(100) silicon substrate, originally bare with buckled dimers in a p(2×2) pattern, that has taken up 1.7 × 10¹⁴ H atoms cm⁻², recoil ejection of SiH from the surface, 1.18 nm² cell, 0 K, one simulation of a 9.505 eV kick along the outward normal to the whole SiH unit, which is anchored by 3 Si-Si bonds and whose Si sits 1.38 Å below the top atom / r2SCAN molecular dynamics / SiH center-of-mass kinetic energy along the surface normal at 6.91 fs 8.45 eV / SiH center-of-mass kinetic energy along the surface normal at 14.36 fs 6.26 eV / SiH center-of-mass kinetic energy along the surface normal at 23.42 fs 3.96 eV / SiH center-of-mass kinetic energy along the surface normal at 32.84 fs 2.99 eV / SiH center-of-mass kinetic energy along the surface normal at 44.25 fs 2.28 eV / SiH center-of-mass kinetic energy along the surface normal at 58.58 fs 1.63 eV